Calculated properties

Calculations on the initial uptake of MoCl5 after the inhibitor 3-hexyne (100 Pa; a layer with a one-molecule gap in each cell wherever it stays) on uncovered W(110) vs. NH2/NH-terminated amorphous Si3N4 (4.3 and 4.3 per nm² respectively) (precursor partial pressure 10 Pa) with transition-state theory on rev-vdW-DF2//r2SCAN+rVV10 (no better than guessing on published processes) (remark: this method missed its lab check on sticking probabilities; first steps on ideal surfaces, not a film's selectivity; one patch of a glass that a learned potential made; the slab has a lower form; this approach missed its lab check on selectivity; uptake on Si3N4 may be too high; uptake on W(110) may be too high) yield a log10 of the uptake rate on W(110) over that on Si3N4 (250 °C) of 0.0 and a log10 of the uptake rate on W(110) over that on Si3N4 (400 °C) of 0.5.